DFT results

crystal & space group & system & theory & remark & result \\
\hline
AlPO$_{4}$ (101) surface & I4$_{1}$/amd & - & r²SCAN & - & surface energy γ 0.37 J/m2 \\
Zr10CoPd10Pb9Bi & Pmm2 & (011) surface & r²SCAN & - & surface energy γ 1.52 J/m2 \\
CuF$_{2}$·2H$_{2}$O & Pna2$_{1}$ & - & r²SCAN & - & max. AM spin splitting 0.05 eV; average AM spin splitting 0.007 eV; altermagnetic (AM) stabilisation energy ΔE = min(E$_{non}$-AM) − min(E$_{AM}$) 0.5 meV per magnetic atom \\
Tl2OsCOBr2F3 & P21/c & - & r2SCAN+rVV10 & - & net spin moment 0.00 μ_B/atom \\
ordered Hg$_{0.8}$Cd$_{0.2}$Te & P3m1 & - & r2SCAN+rVV10 & - & calculated density 7.42 g/cm^3; ΔE vs. competing phases 8 meV/atom; cohesive energy (E$_{coh}$) 1.91 eV atom⁻¹; D(E$_{F}$) 0.00 per eV per atom \\
Ag2RhHfO5 (silver rhodium hafnium oxide) & P6_3mc, no. 186 & - & r²SCAN & - & calculated density 8.70 g/cm^3; ΔE vs. competing phases 251 meV/atom; cohesive energy (E$_{coh}$) 4.91 eV atom⁻¹; D(E$_{F}$) 0.27 per eV per atom \\
Ag$_{2}$ZnGeTe$_{4}$ & I$\bar{4}$2m & - & r2SCAN+rVV10 & - & rigidity modulus 15 GPa; Young's modulus 42 GPa \\
Sc$_{29}$Ta$_{8}$Ag$_{38}$Al$_{5}$ & I$\bar{4}$2m & - & r²SCAN & the magnetic order is undecided & largest local moment 0.08 μ_B; saturation magnetization 0.00 T; Fermi-level spin polarization magnitude 1 %; lowest energy among non-FM spin configurations, referenced to FM 1 meV per magnetic atom \\
FePdSb$_{4}$ & P2$_{1}$/c & double counting: fixed, kelvin: 600 & PBEsol+DMFT at 600 K with a fixed double counting, paramagnetic & - & DMFT spectral gap in the paramagnetic state 0.0 eV; m*/m$_{band}$ (DMFT) 2.50; Sommerfeld constant per formula unit calculated within DMFT 39.0 mJ/(mol K²); largest long-time local moment (z component, paramagnetic DMFT) 1.50 μ_B; largest equal-time local moment ⟨m_z²⟩^(1/2) from dynamical mean-field theory (DMFT) 2.10 μ_B \\
CuBSeS (221) surface & Cc & - & r²SCAN & - & surface energy γ 0.41 J/m2 \\
Ta4Si3 & I4/mcm & - & r²SCAN & - & calculated density 12.32 g/cm^3; ΔE vs. competing phases 66 meV/atom; cohesive energy (E$_{coh}$) 7.11 eV atom⁻¹; D(E$_{F}$) 0.39 per eV per atom \\
CuPdO$_{2}$ & Fmmm & - & r2SCAN+U & - & rigidity modulus 41 GPa; Young's modulus 113 GPa \\
NiW$_{2}$O$_{7}$ & Pa$\bar{3}$ & - & r2SCAN+U+rVV10 & - & largest local moment 1.72 μ_B; saturation magnetization 0.00 T; lowest energy among non-FM spin configurations, referenced to FM -3 meV per magnetic atom \\
Li$_{4}$Ni$_{3}$Mn$_{3}$Nb$_{2}$O$_{16}$ & P1 & - & r2SCAN+U & - & cell volume per atom 10.4 Å³ per atom \\
Ba3VO5 & I4/mcm & - & r2SCAN+DMFT on the frontier bands at 600 K, paramagnetic & - & frontier-band DMFT gap in the paramagnetic phase 1.9 eV; lasting local magnetic moment from dynamical mean-field theory for the frontier bands 1 μ_B \\
LaYHfSe5 & P4/nmm & - & r2SCAN+rVV10 & - & calculated density 6.03 g/cm^3; ΔE vs. competing phases 292 meV/atom; cohesive energy (E$_{coh}$) 5.32 eV atom⁻¹; D(E$_{F}$) 0.11 per eV per atom \\
Al$_{2}$VSi$_{2}$O$_{8}$ & P$\bar{3}$ & double counting: following, bands: r2scan, kelvin: 600 & r2SCAN+DMFT at 600 K & - & magnetic-ion PDOS normalized to the total DOS at the poorer DMFT gap edge (0 when the gap is absent or determined by a wide band) 1 % \\
Y5B & I4/m & - & r²SCAN & - & net spin moment 0.00 μ_B/atom \\
Ta12W12Os5Au3 & Im-3 & - & r²SCAN & - & formation energy from the elements -0.06 eV atom⁻¹ \\
GaO & P4$_{2}$/m & - & HSE06 & - & calculated energy band gap 3.50 eV \\
Ba$_{4}$Sb$_{2}$Te & I$\bar{4}$2d & - & HSE06 & - & calculated min. direct gap 1.58 eV \\
Ag$_{2}$InSbO$_{6}$ & P$\bar{1}$ & - & r2SCAN+rVV10 & - & calculated density 7.02 g/cm^3; ΔE vs. competing phases 24 meV/atom; cohesive energy (E$_{coh}$) 4.01 eV atom⁻¹; D(E$_{F}$) 0.16 per eV per atom \\
InAlSn & P2 & - & r²SCAN & - & net spin moment 0.00 μ_B/atom \\
Ta$_{3}$Mn$_{3}$C & Fd$\bar{3}$m & - & PBEsol & - & net spin moment 0.38 μ_B/atom \\